Computed values

## 4H-carborundum (No. 186), (Va(Si)–O(C)) defect complex, 4H polytype, charge 0, spin 1, on the hexagonal site of C and the quasi-cubic site of Si, about Cs symmetry, nucleus: C with 4 Si at 1.88 to 1.90 Å, 2.95 Å from the atom with the most spin, mean of 2 alike
PBEsol on HSE06 geometries results
A_iso(¹³C): 6.69 MHz
b(¹³C) (where A∥ = a + 2b): 1.93 MHz
integrated spin magnetization in the atom's Voronoi volume: 0.037 electrons

## diamond (carbon), point defect Cl(C), charge 0, spin 3/2, about C2v symmetry, nucleus: C with 3 C at 1.47 to 1.51 Å and 1 Cl at 1.73 Å, 3.03 Å from the atom with the most spin, mean of 2 alike
r2SCAN on HSE06 geometries results
remark: the ground state is unsure; in a test radical the isotropic part was over 25% off the all-electron value
A_iso(¹³C): 53.7 MHz
b(¹³C) (where A∥ = a + 2b): 12.0 MHz